{"compound": "As2 Ba1 Ca1 Li2", "space_group": "#164", "method": "PET-OMat-S (machine-learned potential)", "bulk modulus [GPa]": 40}
{"compound": "CaMg2SeS2", "space_group": "Immm", "method": "GGA-PBEsol", "bulk modulus [GPa]": 66}
{"compound": "Rh3 Si1", "space_group": "#140", "method": "GGA-PBEsol", "bulk modulus [GPa]": 268}
{"compound": "Ni1 Ta1 W1", "space_group": "#46", "method": "MACE-MPA-0 (machine-learned potential)", "bulk modulus [GPa]": 261}
{"compound": "In2 S1 Sn1", "space_group": "#122", "method": "GGA-PBEsol", "bulk modulus [GPa]": 42}
{"compound": "Ge4 Hf1 Ta1", "space_group": "#12", "method": "GGA-PBEsol", "bulk modulus [GPa]": 136}
{"compound": "ZrCu2Al", "space_group": "P63/mmc", "method": "MACE-MPA-0 (machine-learned potential)", "bulk modulus [GPa]": 129}
{"compound": "YScCSe", "space_group": "P63mc", "method": "PET-MAD-S 1.6 (machine-learned potential)", "bulk modulus [GPa]": 100}
{"compound": "Sb1 Ti1 Zn2", "space_group": "#123", "method": "HSE06 hybrid DFT", "bulk modulus [GPa]": 91}
{"compound": "Bi1 Li1 Rh1 Y1", "space_group": "#216", "method": "GGA-PBEsol", "bulk modulus [GPa]": 95}
{"compound": "GaAlBP3", "space_group": "Imm2", "method": "MACE-MPA-0 (machine-learned potential)", "bulk modulus [GPa]": 87}
{"compound": "Hf5 Zn1", "space_group": "#189", "method": "HSE06 hybrid DFT", "bulk modulus [GPa]": 104}